DFT results

ωB97X-D3(BJ) predicts that the gas-phase silylation Co(tmeda)Cl2 + Si2H6 → Co(tmeda)(SiH3)Cl + SiH3Cl (tmeda: tetramethylethylenediamine) has a Co-Si distance (new bond, first product) of 2.40 Å, a MBO of the newly formed Co–Si bond in product 1 of 0.90, a Hirshfeld partial charge on the Co atom of the first product of 0.17 e, a Si-Cl distance (new bond, second product) of 2.05 Å, a Mayer bond order of the new Si-Cl bond in the second product of 1.13 and a Hirshfeld charge at the Si center of the second product of 0.34 e.
ωB97X-D3(BJ) gives gaseous Co(SiH3) (name: (silyl)cobalt) an internuclear separation R(Co–Si) of 2.334 Å.